DFT results

Crystal, Symmetry, Case, Theory, Result
hexagonal Zn2W3O8 (zinc tungsten oxide), P6_3mc, "temperature: 300, grain: 50", r²SCAN+U, "lattice thermal conductivity along the c axis at 300 K (BTE, r2SCAN+U) 6.86 W/m·K; r2SCAN+U lattice thermal conductivity at 300 K for a grain size of 50 nm, normalized to the bulk value 39 %"
rhombohedral As2Te2Se, R-3m, -, HSE06+D3, volume 24.7 Å³ per atom
Ru2AlP, P21, -, DFT-r2SCAN, density 8.04 g/cc; energy above the convex hull of competing phases 67 meV/atom; cohesive energy of the solid 5.51 eV per atom
monoclinic NbSe2I2, C2/m, -, a symmetry test for polarity (on r²SCAN+D4's structure), ideal switching field 0 MV/cm